compound; space group; case; functional; total net spin on gold atoms [electrons]; total net spin on gallium atoms [electrons]; total net spin on nitrogen atoms [electrons]
wurtzite GaN; P63mc, #186; Au-for-Ga substitution (Au_Ga), charge -1, spin 1/2, about C3v symmetry; HSE06; 0.42; 0.01; 0.57